## InGaZnO4 (P2/m), Vac_{In}-H_{i} associate, alloy in an ordered configuration
HSE06 hybrid DFT results
remark: the host may rearrange around v_In–H_i(0)
metastable transition level above valence band (0/-1): 0.75 eV
metastable transition level below conduction band (0/-1): 2.23 eV